[GGA-PBEsol] Ag7Al in Fm-3m, neutral Al vacancy defect (v_Al), Al-rich environment, 32 atoms per supercell (remark: doubtful): ΔE_f = 1.46 eV
[r²SCAN] Cu2Pt9Ta in P4/mmm, neutral Ta on the Cu site (Ta_Cu), 24 atoms per supercell, pure elements as reference: ΔE_f = -2.92 eV
[HSE] CdCsCuSe2 in C2/m, neutral Cu vacancy defect (v_Cu), 30 atoms per supercell, pure elements as reference (remark: doubtful: it includes the strain energy of another functional's geometry): ΔE_f = 1.88 eV
[r²SCAN] AlNaSe2 in C2/m, neutral Al vacancy defect (v_Al), 32 atoms per supercell, pure elements as reference: ΔE_f = 5.07 eV
[MS0] Nb3Ru in Fm-3m, neutral C interstitial, 32-atom cell, from the pure elements (remark: doubtful: it includes the strain energy of another functional's geometry): ΔE_f = 0.80 eV
[PET-OMAD-S (machine-learned potential)] C6Nb3V2W in Pm, neutral C vacancy defect (Va_C) (site 5 of 6), 24 atoms per supercell, pure elements as reference: ΔE_f = -0.51 eV
[mBEEF] Pb2STe in P-1, neutral S vacancy defect (v_S), 32 atoms per supercell, pure elements as reference (remark: doubtful: it includes the strain energy of another functional's geometry): ΔE_f = 1.96 eV
[MACE-MPA-0 (machine-learned potential)] GeO8Si2Sn in P2/m, neutral Si vacancy defect (v_Si), 48 atoms per supercell, pure elements as reference: ΔE_f = 12.54 eV
[AM05] As2Ga6P3Sb in Pm, neutral P vacancy defect (v_P) (site 2 of 3), 24 atoms per supercell, pure elements as reference (remark: doubtful: it includes the strain energy of another functional's geometry): ΔE_f = 2.86 eV
[HSE] Ca5MgS6 in C2/m, neutral O interstitial, 36-atom cell, from the pure elements (remark: doubtful: it includes the strain energy of another functional's geometry): ΔE_f = -0.70 eV
[GGA-PBEsol] Hf6PtIn2 in P-62m, neutral In-on-Hf antisite (14-fold site), 27-atom cell, from the pure elements: ΔE_f = 0.18 eV
[LAK] AgGa2LiS4 in I-4, neutral Ag vacancy defect (v_Ag), 32 atoms per supercell, pure elements as reference (remark: doubtful: it includes the strain energy of another functional's geometry): ΔE_f = 1.70 eV
[r2SCAN+rVV10] CsF3Ni in R3m, neutral Cs vacancy defect (v_Cs) (site 1 of 2), 30 atoms per supercell, pure elements as reference (remark: doubtful: it includes the strain energy of another functional's geometry): ΔE_f = 6.05 eV
[GGA-PBEsol] HfN5Ti3V in Cm, neutral vanadium on the Ti site (site 3 of 3), 30 atoms per supercell, pure elements as reference: ΔE_f = 1.50 eV
[HSE06+D3(BJ)] Hf2S2Se4Ta in P3m1, neutral Se vacancy defect (v_Se) (site 4 of 4), 36 atoms per supercell, pure elements as reference (remark: doubtful: it includes the strain energy of another functional's geometry): ΔE_f = 2.24 eV
[GGA-PBEsol] Al3Ir2La in Cmcm, neutral Ir on the Al site (Ir_Al) (5-fold site), 24 atoms per supercell, pure elements as reference: ΔE_f = 1.37 eV
[r²SCAN] As3Sb2Sc6Te in C2/m, neutral Sc vacancy defect (v_Sc) (next to 3 As and 3 Sb), 36 atoms per supercell, pure elements as reference: ΔE_f = 3.92 eV
[r²SCAN] Al3CuNiPt3 in R3, neutral Al vacancy defect (v_Al), 32 atoms per supercell, pure elements as reference: ΔE_f = 2.75 eV
[PET-OMAD-S (machine-learned potential)] Au4Ba3 in R-3, neutral Au vacancy defect (v_Au) (site 3 of 3), Au-rich environment, 28 atoms per supercell: ΔE_f = 0.82 eV
[GGA-PBEsol] Al5RuTaTi in P4/mmm, neutral H at an interstitial site (H_i), 32 atoms per supercell, pure elements as reference: ΔE_f = 0.08 eV
[GGA-PBEsol] Sc2NbZn in P4/mmm, neutral Sc-on-Nb antisite, 32-atom cell, from the pure elements: ΔE_f = -0.25 eV
[r²SCAN] As4TiZr3 in P3m1, neutral As vacancy defect (v_As) (site 1 of 4), 32 atoms per supercell, pure elements as reference: ΔE_f = 3.75 eV
[rev-vdW-DF2] Cs2Lu2Bi2S in I4/mmm, neutral Bi vacancy, 35-atom cell, from the pure elements (remark: doubtful: it includes the strain energy of another functional's geometry): ΔE_f = 2.38 eV
[WC] MgPbSe6Sn4 in P2/m, neutral O at an interstitial site (O_i), 24 atoms per supercell, pure elements as reference (remark: doubtful: it includes the strain energy of another functional's geometry): ΔE_f = -0.63 eV
[r²SCAN] As4Ga5N in Imm2, neutral As vacancy defect (v_As) (site 2 of 2), 30 atoms per supercell, pure elements as reference: ΔE_f = 3.07 eV
[MACE-MPA-0 (machine-learned potential)] Ag2CuAl4 in Imm2, neutral Ag vacancy (next to 2 Ag, 9 Al and 1 Cu), 35-atom cell, from the pure elements: ΔE_f = 0.44 eV
[HSE] MgTe in P42/mnm, neutral Te vacancy defect (v_Te), Mg-rich environment, 32 atoms per supercell (remark: doubtful: it includes the strain energy of another functional's geometry): ΔE_f = 1.87 eV
[r²SCAN] Ir3PtGa4 in P4/mmm, neutral Ga-on-Pt antisite, 32-atom cell, from the pure elements: ΔE_f = 2.10 eV
[PET-OMat-S (machine-learned potential)] Al2Co2Ge in P-3m1, neutral Ge vacancy defect (v_Ge), 30 atoms per supercell, pure elements as reference: ΔE_f = 3.12 eV
[r²SCAN] Hf3N8TiZr4 in Cm, neutral N self-interstitial (N_i), 48 atoms per supercell, pure elements as reference: ΔE_f = 2.67 eV
[PET-MAD-S 1.6 (machine-learned potential)] Ge2SSb4Te7 in Cm, neutral Te vacancy defect (v_Te) (site 3 of 7), 42 atoms per supercell, pure elements as reference (remark: doubtful: it includes the strain energy of another functional's geometry): ΔE_f = 1.09 eV
[DFT-LDA] Cd8S2Se5Te in Cm, neutral Te on the Se site (Te_Se) (site 5 of 5), 32 atoms per supercell, pure elements as reference (remark: doubtful: it includes the strain energy of another functional's geometry): ΔE_f = 0.39 eV